DFT results

diffusive transport of hafnium along the Σ3[11̄0](111) symmetric tilt GB in copper (fcc)
functional: PBEsol
remark: the same calculation in r2SCAN missed its lab check
energy change on segregation from the lowest-energy site in bulk Cu (negative if energetically favourable): 0.05 eV

interstitial carbon near the interface between nitrided SiO₂ and 4H-SiC(112̄0), interface 2, 5.3 Å inside the a-SiO₂, the +2 charge state binding to 1 O and 1 Si, the -1 state to 1 O and 2 Si
functional: HSE06
remark: one site in one model
total spin magnetic moment (q = +2): 0.00 μ_B
distance from the C atom to its nearest bonded neighbor, O, in the +2 charge state: 1.109 Å
net atomic charge on the C atom from IAO population analysis, charge state +2: 0.35 e

NH₂/OH/NH-terminated a-Si₂N₂O (1.7, 3.4 and 3.4 groups/nm², respectively), etch step (*O)Si(OH)3 + H2O(g) → *OH + Si(OH)4(g) (H2O breaking the last Si-O back bond, with a neighbouring group of the surface as the proton's relay; once the site has reacted with 2 H2O), Si center with Si-O distances of 1.62, 1.63, 1.63 and 1.68 Å before reaction, 1.68 Å bond cleaved, 1.18 nm² simulation cell
functional: rev-vdW-DF2//r2SCAN+rVV10
remark: not checked against measurements; one patch of a glass that a learned potential made; one site of one small amorphous model; the surface is metastable, as it has a lower form
E_ads = E(surface + reactant) − E(surface) − E(reactant): -0.67 eV

Si-doped layered hexagonal Zn₀.₆₇Mg₀.₃₃O with charge-compensating cation vacancies (Si on 4.17%, vacancies on 4.17% of cation sites), layers held flat, cell and ions relaxed to zero stress, single Zn₂₈Mg₁₆Si₂O₄₈ SQS cell
functional: LDA
remark: not checked against measurements
energy referenced to the wurtzite polymorph: 26.8 meV per formula unit

amorphous SiO₂ with a surface F coverage of 4.1 nm⁻², etch step (*O)3SiF + CH3F(g) → (*O)2SiF2 + *OCH3 (CH3F breaking the Si-O back bond), Si site, starting coordination 1 F (1.56 Å) + 3 O (1.61, 1.62, 1.64 Å), rupture of the 1.61 Å bond, lateral cell area 1.45 nm²
functional: HSE06-D3(BJ)//r2SCAN+rVV10
remark: r2SCAN+rVV10 missed its lab check on barriers; one patch of a glass that a learned potential made; one site of one small amorphous model; other bonds change too; the surface is metastable, as it has a lower form
activation barrier relative to the adsorbed reactants: 2.91 eV
E_TS (relative to separated reactants): 2.60 eV
reverse barrier from an intermediate: 1.89 eV
effective activation energy E_a,eff (greatest rise from any state to any later state): 2.91 eV

pristine (0001) facet of h-La₂O₃, reaction La* + 3 HCl(g) + CO(g) → La vacancy holding 3 H + LaCl3(CO)(g) at a top La atom (originally bonded to 6 O), surface area of 1.20 nm² per cell
functional: r2SCAN+rVV10
remark: not checked against measurements
overall reaction energy per atom removed: -1.53 eV

isolated Ti adatom on C49-type TiSi₂(110) with Si termination, lowest-energy surface reconstruction found within the (1×1) cell
functional: PBEsol
remark: the same calculation in r2SCAN missed its lab check on pure metals' adatoms; its lowest form is Si vacancy plus Ti on Si's site plus 2 × Si adatom; a lower path may exist; a lower form of the defect may exist; may not be converged with the cell's size; may include the magnetism of the slab's underside; uses lower magnetic states in which it wasn't relaxed; this form of the face wouldn't be stable in equilibrium
ΔE_mig (⊥ [001], relative to lowest metastable state on path): 2.34 eV
E_TS − E(unreconstructed defect) for migration across [001]: 2.06 eV

V_N near the interface of coherently strained Al₀.₅Ga₀.₅N on GaN(0001), 6.1 Å into the GaN from interface 2 (N-face (0001̄) GaN against Al₀.₅Ga₀.₅N), site bonded to 4 Ga
functional: HSE06
remark: one site in one model
total spin magnetic moment (q = -1): 0.00 μ_B
nearest Ga–Ga spacing across the vacancy for q = -1: 2.67 Å

In–N bond cleavage in In(NH₂)₂(NH₃)-NHIn(NH₂)₂(NH₃) (a cluster model of InN) by HF together with H₃O⁺ in aqueous solution, extra explicit H2O: 3, etchant: 1 M and preassociated, path: direct, adduct-free, not the lowest found
functional: PBE0-D3(BJ)/SMD//B3LYP-D4
remark: this method missed its lab check; the metal has fewer neighbors than in many solids, so may react far more easily than its film; the metal may hold too few waters; ωB97M-V's barriers on metals are below measured ones; forms with a further bridge, which can be much lower, were left out
Gibbs energy of activation at 25 °C taken as the largest increase from the reactants or any preceding minimum: 97.3 kJ/mol

amorphous multicomponent oxide with In, Ga and Zn cations in a mole ratio of 2:1:3, O atom (bonded to 1 In, 1 Ga and 1 Zn at 1.82 to 2.12 Å), non-defective cell, melt-quench realization 7
functional: r2SCAN with semicore states
remark: such values missed their lab check; a learned potential made the glass
¹⁷O quadrupole coupling constant (C_Q): 5.43 MHz

missing As atom near the interface of Al₂O₃ on In₀.₅Ga₀.₅As(001) terminated by cations, interface 1 (Al₂O₃ on the upper cation-terminated (001) face of In₀.₅Ga₀.₅As), 2.0 Å into In₀.₅Ga₀.₅As, bonded to 2 Ga + 2 In
functional: HSE06
remark: one site in one model
total spin magnetic moment (q = -3): 0.00 μ_B
shortest interatomic distance across the vacant site, Ga-In, for charge state q = -3: 2.70 Å

iridium (Ir) in Fm3̄m, randomly distributed Ag_Ir substitutional defects, N_defects/N_sites = 5.8/100
functional: r2SCAN on PBEsol geometries
rough proportion of the projected density of states (PDOS) at the Fermi energy due to iridium: 98 %
rough proportion of the projected density of states (PDOS) at the Fermi energy due to silver: 2 %

antipolar orthorhombic (Pbca) HfO₂ co-doped with 6.25 cat.% Al and 6.25 cat.% Nb, epitaxial constraint: polar phase (001), biaxial strain +2%, orientation of lowest energy for this phase, 1 SQS, Hf₂₈Al₂Nb₂O₆₄
functional: r2SCAN+rVV10
remark: not checked against measurements
shortest pseudocubic lattice parameter: 4.880 Å
second-longest pseudocubic lattice parameter: 5.079 Å
longest pseudocubic lattice parameter: 5.339 Å

Cu₂Al₃ in P3̄m1, free-standing (101̄0) slab, 1.84 nm thick,, 16 atomic layers, Al-terminated on both sides, T = 300 K, transport along [0001]
functional: RPBE on rescaled r2SCAN geometries
remark: not checked against measurements
G_ball/W (ΔE_F = -0.2 eV): 9.00 G₀/nm
G_ball/W (ΔE_F = -0.1 eV): 9.52 G₀/nm
G_ball/W (ΔE_F = +0.1 eV): 8.74 G₀/nm
G_ball/W (ΔE_F = +0.2 eV): 8.71 G₀/nm

a-In-Zn-O (cation ratio In:Zn = 1:5), O atom (bonded to 2 In and 2 Zn; 3.96 Å from the defect) at an O vacancy holding one H (charge +1; as H on metal; the missing O was bonded to 1 In and 3 Zn; nearest metals Zn at 2.1 Å, Zn at 2.2 Å, Zn at 2.4 Å, In at 2.4 Å and Zn at 3.1 Å)
functional: r²SCAN
remark: not checked against measurements; a learned potential made the glass; without the cell's charged background, about 0.2 eV higher per unit of positive charge; with the core hole its sign may differ
initial-state O 1s core-level binding energy shift relative to the O average in the defect-free film: 0.25 eV
initial-state oxygen 1s core-electron binding energy minus that of the same atom without the defect: 0.46 eV

bare Al(111), O atom (bonded to H and C, and to Al of the surface) of intact adsorbed iPrOH, coverage 0.91 per nm²
functional: RPBE ΔSCF on r2SCAN+rVV10 geometries
remark: not checked against measurements
core-level O 1s binding-energy shift (relative to O bonded to H and C in gaseous iPrOH, after adding the adsorbate-free surface's work function): -0.52 eV